r²SCAN predicts that Ba4 Ir2 O12 Pt1 (space group C2/m) has a volume of 14 Å³ per atom.